{"compound": "CoNPtSr2", "space_group": "P4/mmm", "system": "neutral strontium-on-platinum antisite defect (Sr_Pt), pure-element reservoirs, 30-atom supercell", "method": "AM05", "remark": "doubtful: it includes the strain energy of another functional's geometry", "E_form [eV]": 1.17}
{"compound": "FePd4Pt4", "space_group": "I4/mmm", "method": "vdW-DF-cx", "magnetic moment [μB per atom]": 0.61}
{"compound": "B2C2LiNa", "space_group": "Pmm2", "method": "DFT-PBEsol", "polycrystalline shear modulus in the Voigt-Reuss-Hill approximation [GPa]": 107.3, "E_VRH [GPa]": 258.6, "formation energy referenced to the P-6m2 phases of NaBC and LiBC [meV atom⁻¹]": 37.36, "ν_VRH": 0.206, "isotropic aggregate VP [km/s]": 10.95, "aggregate shear-wave velocity VS [km/s]": 6.664}
{"compound": "CaF2-type cobalt disilicide", "system": "beryllium substituting for silicon (Be_Si), substituted fraction x = 1/32", "method": "PET-MAD-S 1.6 (machine-learned potential)", "energy of substitution [eV]": 1.02}
{"compound": "AuNi2Sn4", "space_group": "R-3m", "system": "(11-20) facet, 8.4-Å-thick slab", "method": "r2SCAN+rVV10", "surface energy γ [J/m2]": 1.14}
{"compound": "hexagonal InNi3", "system": "sodium substituting for indium (Na_In), substituted fraction x = 1/6", "method": "DFT-PBEsol", "cell parameter a [Å]": 5.276, "c [Å]": 4.154, "mean distance between the dopant and its 12 nearest neighbours [Å]": 2.656, "change in cell volume per atom [%]": 0.129}
{"compound": "RbO3", "space_group": "P21/c", "system": "(001) surface, 3.7 Å film", "method": "DFT-PBEsol", "conduction band minimum below the vacuum level [eV]": 3.74}
{"compound": "Al8As4GaInSb6", "space_group": "Pm", "method": "DFT-HSE06", "theoretical band gap Eg [eV]": 0.67}
{"compound": "At4Ba4Pb", "system": "(001) film, film thickness ~11 Å, plane indexed on the ordered lattice, I replacing the outermost At atoms", "method": "DFT-r2SCAN", "conduction band minimum below the vacuum level [eV]": 2.59}
{"compound": "BaF6V", "space_group": "R-3m", "method": "DFT-r2SCAN", "largest on-site spin moment [Bohr magnetons]": 0.840}
{"compound": "CoCuTi2", "space_group": "Fm-3m", "system": "(110) facet, 4.2-Å-thick slab", "method": "DFT-PBEsol", "theoretical band gap Eg [eV]": 0.00}
{"compound": "GeIrNi7Si7", "space_group": "Pm", "system": "gold substituting for nickel (Au_Ni) (site 7 of 7), substituted fraction x = 1/14", "method": "DFT-r2SCAN", "energy of substitution [eV]": 1.58}
{"compound": "B2C2FeMn3", "space_group": "Pm", "method": "DFT-HSE06", "theoretical band gap Eg [eV]": 0.00}
{"compound": "CuTaTi", "space_group": "P4/nmm", "method": "DFT-HSE06", "theoretical band gap Eg [eV]": 0.00}
{"compound": "GaIS", "space_group": "Pmn21", "method": "BEEF-vdW", "average volume per atom [Å³ per atom]": 32.9}
{"compound": "InSbSe5Sn2", "space_group": "Cmc21", "method": "r2SCAN+rVV10", "average volume per atom [Å³ per atom]": 27.4}
{"compound": "scheelite-type barium molybdate", "space_group": "I41/a", "system": "cadmium substituting for molybdenum (Cd_Mo), substituted fraction x = 1/4", "method": "MVS", "net spin magnetization integrated over the cell [Bohr magnetons]": 4, "largest on-site spin moment [Bohr magnetons]": 0.755}
{"compound": "Ca2FeLaO6", "space_group": "R-3", "system": "neutral vacancy on the calcium sublattice (V_Ca), 40-site supercell", "method": "DD-RSH-CAM", "remark": "not the ground state; doubtful", "theoretical maximum bandgap in the neighbourhood of the Fermi energy [eV]": 1.504}
{"compound": "As2F2OSr2Ti2", "space_group": "I4/mmm", "system": "(100) facet, 8.0-Å-thick slab", "method": "MS0", "theoretical direct band gap [eV]": 0.372}
{"compound": "Ge2O6Zr", "space_group": "P-31m", "system": "(10-10) facet, 12.7-Å-thick slab", "method": "DFT-r2SCAN", "surface energy γ [J/m2]": 1.68}
{"compound": "InNi2Sc2", "system": "(100) film, film thickness ~7 Å, plane indexed on the ordered lattice, Fe replacing the outermost Ni atoms", "method": "vdW-DF2", "workfunction [eV]": 3.09}
{"compound": "nickel selenide", "space_group": "P-3m1", "system": "sheet, 4L", "method": "DFT-r2SCAN", "workfunction [eV]": 4.81}
{"compound": "BaBi2Zn2", "space_group": "P-3m1", "system": "indium substituting for zinc (In_Zn), substituted fraction x = 1/12", "method": "r2SCAN+SOC", "density of states within about 0.4 eV of the Fermi energy [states/eV per atom]": 0.183}
{"compound": "Ti2As", "space_group": "Pnma", "system": "(001) surface, 16.3 Å film", "method": "r2SCAN+SOC", "workfunction [eV]": 4.05}